Computed values

Q: What does r²SCAN give for CePdGa6 [P4/mmm] (-3% biaxial strain in the (100) plane) (remark: doubtful: the average over energy may be far from the value at the Fermi level itself, and can even change the other way)?
A: The density of states within about 0.2 eV of the Fermi level is 0.631 states/eV per atom.

Task: estimate the GGA-PBE result for a two-dimensional (2D) nanosheet of BiSbS$_3$ (remark: doubtful).
Answer: ionization energy 6.12 eV

Task: estimate the LDA+U result for trigonal CoZnOS [P3m1, No. 156].
Answer: largest spin moment on one atom 2.551 μB

Q: What does LDA give for monoclinic AlIn$_3$N$_4$ [Cm, No. 8]?
A: The density is 6.433 g/cm³, the mean distance to the nearest neighbour is 2.006 Å, the lattice constant a is 12.49 Å, the lattice constant b is 3.391 Å, the lattice constant c is 5.892 Å and the β of the conventional cell is 117.8 °.

Q: What does PET-OMAD-S (machine-learned potential) give for orthorhombic PtPdSi$_2$ [Pmn2$_1$, No. 31] (uniaxial strain ∥ [100]: -3%)?
A: The volume is 14.6 Å³ per atom.

Task: estimate the SevenNet-0 (machine-learned potential) result for hexagonal CaCuSi [P$\bar{6}$2m, No. 189].
Answer: formation energy -0.29 eV per atom

Task: estimate the PBE+D3(BJ) result for ZrWAg2S4 [P3m1] (at 1 GPa).
Answer: volume 18.0 Å³ per atom

Q: What does GGA-PBE give for tetragonal CrCuPb$_2$Bi [P4$_2$/mnm, No. 136]?
A: The magnetic moment is 0.00 μB per atom.